Calculated properties

Within DFT-HSE06, the (010) surface of InGa4As5 [Cm] (6.1 Å film) is found to have a mean nearest-neighbour distance of 2.463 Å, a film thickness t from the outermost nuclear positions of 4.724 Å and a minimum interatomic distance of 2.427 Å.

Within mBEEF, Ir₂Zr₂SiGe [Pmn2₁] is found to have an electronic density of states near the Fermi level (within about 0.4 eV) of 0.513 states/eV per atom and a formation energy referenced to the Pnma phases of ZrIrGe and ZrIrSi of 0.983 meV/atom.

Within DFT-r2SCAN, Ga substituting for Cd (site 1 of 3) in Cd3HgZn2S6 [P3m1] (1 in 12) is found to have a cell parameter a of 4.026 Å, a cell parameter along the c axis of 19.99 Å, a mean dopant-site bond length (CN = 4) of 2.339 Å and a relative variation of the volume per atom of -0.343 %.

A P-for-O substitution (site 2 of 3) in InKGe₂O₆ [C2/c] (1 out of 24) was studied in Hartree-Fock, where its total spin moment per cell equals 1 Bohr magnetons and its largest local magnetic moment (spin contribution) equals 0.497 Bohr magnetons.

AgScAs₂ [P4/nmm] was studied in DFT-PBEsol, where its electronic density of states near the Fermi level (within about 0.2 eV) equals 0.329 states/eV per atom.

The (1 0 0) facet of Sn₂Rh₂Sr [P4/nmm] (6.8 Å slab) was studied in r²SCAN+SOC, where its electronic density of states near the Fermi level (within about 0.2 eV) equals 0.594 states/eV per atom.

An As-for-C substitution in H₃Sn₂PCO₃Cl₂ [P1̄] (1 out of 4) was studied in DFT (LDA), where its total spin moment per cell equals 1.001 Bohr magnetons and its largest local magnetic moment (spin contribution) equals 0.188 Bohr magnetons.

A neutral Sb self-interstitial in AlNb₂Sb₃ [P4̄m2] (24-atom supercell, referenced to the pure elements) was studied in PET-MAD-S 1.6 (machine-learned potential), where its formation energy equals 5.2 eV.

Within DFT (LDA), a neutral C-site vacancy (site 3 of 5) in MgC₅P₂H₁₆O₉Cl₂ [P1̄] (70-atom supercell, referenced to the pure elements) (remark: doubtful: it includes the strain energy of another functional's geometry) is found to have a formation energy of 0.8 eV.

Within HISS, the (112̄0) facet of HgCdMg₂Te₄ [P3m1] (9.2 Å slab) is found to have a calculated lowest direct bandgap of 2.635 eV.

The (1 0 0) facet of RhRuCaC₂ [I4̄m2] (3.7 Å slab) was studied in r²SCAN+SOC (remark: doubtful), where its electron work function equals 4.7 eV.

Within PET-OMat-S (machine-learned potential), a neutral Ga-site vacancy (12-fold site) in Ga₅IrSc₃ [P31m] (27-atom supercell, referenced to the pure elements) is found to have a formation energy of 2.2 eV.